{"formula": "gas-phase dissociation AsCl2(NHMe)⁻ → AsCl(NHMe)⁻ + Cl", "xc": "ωB97M-V//ωB97X-D3(BJ)", "remark": "not checked against measurements", "0 K dissociation energy [eV]": 3.35}
{"formula": "WF3 + NH2⁺ product channel in the gas-phase dissociation of WF3(NH2)⁺", "xc": "ωB97M-V//ωB97X-D3(BJ)", "remark": "not checked against measurements; a ground state's spin is unsure", "0 K dissociation energy [eV]": 7.09}
{"formula": "reaction GeH2I⁺(g) → GeHI⁺(g) + H(g)", "xc": "ωB97M-V//ωB97X-D3(BJ)", "remark": "not checked against measurements", "0 K dissociation energy [eV]": 3.14}
{"formula": "reaction Ti(SiCl3)Cl3⁺(g, rearranged) → Ti(SiCl3)Cl2(g) + Cl⁺(g)", "xc": "ωB97M-V//ωB97X-D3(BJ)", "remark": "not checked against measurements", "0 K dissociation energy [eV]": 9.16}